Computed values

Q: What does r²SCAN give for a Ga atom (bonded to 4 O; 3.72 Å from the defect) at an O vacancy (charge +2; the missing O was bonded to 3 In; nearest metals In at 2.2 Å, In at 2.3 Å, In at 2.4 Å, Zn at 2.8 Å and Ga at 3.4 Å) in amorphous InGaZnO4 (cooled at 3 K/ps) (remark: not checked against measurements; a learned potential made the glass; includes a lasting rearrangement of the glass; without the cell's charged background, about 0.2 eV higher per unit of positive charge; with the core hole its sign may differ)?
A: The initial-state Ga 1s core-level shift (CLS) from the mean Ga binding energy in the defect-free film is 0.32 eV and the initial-state chemical shift of the Ga 1s XPS binding energy from the same atom's defect-free value is 0.07 eV.